r2SCAN meta-GGA predicts that Sr2Rh2Zn3 (C2/m) has a unscreened plasma energy of free electrons of 3.86 eV, a least unscreened plasma energy over polarisations of 2.90 eV, a lowest plasmon of 10.70 eV, a plasmonic quality −ε1/ε2 at 633 nm of 0.44, a sunlight absorbed by an opaque piece of 40 % and a daylight through a 10 nm film of 37 %.
r2SCAN+U predicts that Sr2FeIrO6 (P21/c) has a site moments (Fe) of 3.93 μB and a site moments (Ir) of 0.94 μB.
r2SCAN meta-GGA gives Ba2Ru2As2N (C2/m) an elastic constant (C46) of 5.9 GPa.
r2SCAN meta-GGA predicts that Zr2NiAl3 (R-3m) has a theoretical band gap of 0.00 eV.